First-principles data

[DFT-LDA] Heusler MnCo2Sn: density of states within about 0.2 eV of the Fermi energy = 0.348 states/eV per atom, Fermi velocity averaged over the Fermi surface = 5.056 10⁵ m/s, spin polarization near EF = 77.32 %, largest local magnetic moment (spin contribution) = 3.077 μ_B; vs measured: ordered moment = 3.6 μB (L2_1, for Mn)
[DFT (PBEsol)] Pt3Zn (P4/mmm): density of states within about 0.2 eV of the Fermi energy = 0.963 states/eV per atom, Fermi velocity averaged over the Fermi surface = 4.055 10⁵ m/s, directionally averaged bare plasma frequency = 6.725 eV, bare in-plane plasma frequency ωp,ab = 7.484 eV, intraband plasma energy for polarisation parallel to the c axis = 4.861 eV, direction-averaged ρλ = 7.142 10⁻¹⁶ Ω m²
[r2SCAN meta-GGA] CoAl4 (R-3m): density of states within about 0.2 eV of the Fermi energy = 0.418 states/eV per atom, spin polarization near EF = -23.60 %, largest local magnetic moment (spin contribution) = 1.058 μ_B
[DFT-LDA] Nb2Ru5Ir (Amm2), in the unit cell of V2Ru5Ir: density of states within about 0.2 eV of the Fermi energy = 1.167 states/eV per atom
[HSE06 hybrid DFT] Mg6SnAl (P4/mmm) (remark: doubtful: the k-mesh, or the interpolation on it, may be too coarse): density of states within about 0.2 eV of the Fermi energy = 0.353 states/eV per atom
[SCAN] Sc2SeP (R-3m): density of states within about 0.2 eV of the Fermi energy = 0.382 states/eV per atom, Fermi velocity averaged over the Fermi surface = 5.659 10⁵ m/s
[DFT (PBEsol)] LaIrSn3 (I4mm): density of states within about 0.2 eV of the Fermi energy = 0.349 states/eV per atom, Hill-averaged shear modulus GH = 26.02 GPa, E_VRH = 71.15 GPa, single-crystal elastic constant C11 = 146.8 GPa, single-crystal elastic constant C12 = 50.78 GPa, single-crystal elastic constant C13 = 67.65 GPa
[r2SCAN+rVV10] Fe2CoGe (P4/mmm), -1% equibiaxial strain in (100): density of states within about 0.2 eV of the Fermi energy = 0.676 states/eV per atom, Fermi velocity averaged over the Fermi surface = 4.050 10⁵ m/s, spin polarization near EF = -48.06 %, largest local magnetic moment (spin contribution) = 2.870 μ_B, strain energy = 1.529 meV/atom, mean in-plane stress (negative in compression) = -1.947 GPa
[optB86b-vdW] YAuAgAl (F-43m), on the lattice of YAuAgIn: density of states within about 0.2 eV of the Fermi energy = 0.425 states/eV per atom, Fermi velocity averaged over the Fermi surface = 6.798 10⁵ m/s
[DFT (PBEsol)] NiIn4Cu2 (I4/mmm): density of states within about 0.2 eV of the Fermi energy = 0.301 states/eV per atom, Hill-averaged shear modulus GH = 37.17 GPa, E_VRH = 98.45 GPa, single-crystal elastic constant C11 = 130.1 GPa, single-crystal elastic constant C12 = 82.67 GPa, single-crystal elastic constant C13 = 73.64 GPa
[LDA (VWN)] MgZnGa (F-43m): density of states within about 0.2 eV of the Fermi energy = 0.328 states/eV per atom, Fermi velocity averaged over the Fermi surface = 10.24 10⁵ m/s
[DFT-LDA] La4Ag3Zn (P4/mmm), P = 4 GPa: density of states within about 0.2 eV of the Fermi energy = 1.028 states/eV per atom
[OFR2] ZrVGa (P4/nmm): density of states within about 0.2 eV of the Fermi energy = 0.894 states/eV per atom
[SCAN] ScNi4In (F-43m): density of states within about 0.2 eV of the Fermi energy = 0.719 states/eV per atom
[DFT-LDA] SrCu2SiAs (I4mm): density of states within about 0.2 eV of the Fermi energy = 0.236 states/eV per atom
[DFT (PBEsol)] V5Ga (Cmmm): density of states within about 0.2 eV of the Fermi energy = 1.002 states/eV per atom, Hill-averaged shear modulus GH = 60.99 GPa, E_VRH = 164.9 GPa, Poisson's ratio (Hill) = 0.352, longitudinal sound speed in the polycrystalline material = 6.240 km/s, speed of sound (shear waves, polycrystal) = 2.984 km/s
[r2SCAN meta-GGA] YNbGa (P4/nmm), in the unit cell of YNbSi: density of states within about 0.2 eV of the Fermi energy = 0.577 states/eV per atom, directionally averaged bare plasma frequency = 3.827 eV, bare in-plane plasma frequency ωp,ab = 4.431 eV, direction-averaged ρλ = 17.38 10⁻¹⁶ Ω m², basal-plane resistivity scaling figure of merit (ρ0λ) = 13.43 10⁻¹⁶ Ω m²
[HSE06 hybrid DFT] CaCu3 (R-3m): density of states within about 0.2 eV of the Fermi energy = 0.329 states/eV per atom, Fermi velocity averaged over the Fermi surface = 9.211 10⁵ m/s
[BEEF-vdW] Ti3Pt4 (I4/mmm), +1.6% strain applied along the [100] axis: density of states within about 0.2 eV of the Fermi energy = 0.859 states/eV per atom, strain energy = 0.731 meV/atom, σ_uniaxial (tensile > 0) = 0.943 GPa
[DFT (PBEsol)] Rh2PdAl3 (P4/mmm): density of states within about 0.2 eV of the Fermi energy = 0.332 states/eV per atom, Hill-averaged shear modulus GH = 78.37 GPa, E_VRH = 207.4 GPa, single-crystal elastic constant C11 = 304.3 GPa, single-crystal elastic constant C12 = 125.5 GPa, single-crystal elastic constant C13 = 170.8 GPa
[DFT (PBEsol)] Ti3NbC2N2 (P4mm): density of states within about 0.2 eV of the Fermi energy = 0.380 states/eV per atom, Hill-averaged shear modulus GH = 203.9 GPa, E_VRH = 497.3 GPa, single-crystal elastic constant C11 = 559.6 GPa, single-crystal elastic constant C12 = 196.0 GPa, single-crystal elastic constant C13 = 127.2 GPa
[AM05] Ca3AlO (Pm-3m), uniaxial strain ∥ [110]: +1%, transverse dimensions constant: density of states within about 0.2 eV of the Fermi energy = 0.700 states/eV per atom, strain energy = 0.639 meV/atom, σ_uniaxial (tensile > 0) = 1.048 GPa
[DFT (PBEsol)] InAl2Sn (Fm-3m), on the lattice of InGa2Sn (remark: doubtful): density of states within about 0.2 eV of the Fermi energy = 0.448 states/eV per atom, Fermi velocity averaged over the Fermi surface = 12.03 10⁵ m/s
[vdW-DF-cx] YPd2Al (P6_3/mmc), sheared by +1.12% between the [11-20] and [1-100] axes: density of states within about 0.2 eV of the Fermi energy = 0.548 states/eV per atom, strain energy = 0.273 meV/atom, τ = 0.424 GPa